Calculations on the (110) surface of beta-Ga2O3 (space group C2/m) (9.0 Å film) with GGA-PBE (remark: doubtful: the cells may differ in a second way, such as a distortion that only some of them made, so their differences needn't come from the stated change) yield a mean nearest-neighbor separation of 1.858 Å and a shortest interatomic contact of 1.814 Å.